Experiment gives SiC (R3m) a band gap of 2.86 eV (21R, 4.2 K, indirect, exciton gap (exciton binding energy not added)). At the vdW-DF-C09 level, 21R-silicon carbide shows a theoretical band gap of 1.81 eV. According to GFN1-xTB (tight binding), GeSi9C4 [Cm] has a theoretical band gap of 0.00 eV.